Computed values

OH-terminated α-cristobalite SiO2(101) with 4.9 single Si-OH groups per nm², band of the twist of CH2 bonded to two C (mixed with the wag of CH2 bonded to C and Si; one mode per cell) at the reacting site after the step O-H* + Si(nPr)(OMe)3 → O-Si(nPr)(OMe)2* + MeOH, simulation cell of 1.6 nm² by PBEsol (remark: such values missed their lab check in r2SCAN+rVV10; the product may have lower forms) → harmonic normal-mode frequency 1267 cm-1
diamond cubic Si, complex formed by a substitutional As atom and a substitutional B atom, charge 0, C3v symmetry, local vibrational mode: the highest of 2, 2-fold degenerate by PBEsol at r2SCAN's lattice → harmonic frequency calculated in the 64-atom host supercell with one k-point 628 cm-1
β-Si3N4(0001) covered with NH2 (6.0 nm⁻²) and NH (6.0 nm⁻²), band of the rock of NH2 bonded to Si (one mode per cell) at the reacting site after the step N-H* + SiMe3Cl → N-SiMe2Cl* + CH4, simulation cell of 1.5 nm² by PBEsol (remark: such values missed their lab check in r2SCAN+rVV10; the product may have lower forms; less sure, as it couples to atoms that were held) → harmonic normal-mode frequency 879 cm-1